| Crystal | Symmetry | Case | Method | Calculated energy gap [eV] | experiment |
|---|---|---|---|---|---|
| wurtzite BN | - | -1.5% axial strain in the [11-20] direction | rSCAN | 5.62 | unstrained BN (hexagonal, P63/mmc): band gap = 6.4 eV (approximate) |
| TaNb2MoP4 | Pmm2 | - | LDA | 0.00 | - |
| Mg4ZnCd3In4 | P-43m | - | PBEsol | 0.00 | - |
| Al1 B2 P2 Sb1 | P3m1, trigonal | - | MS0 | 0.89 | - |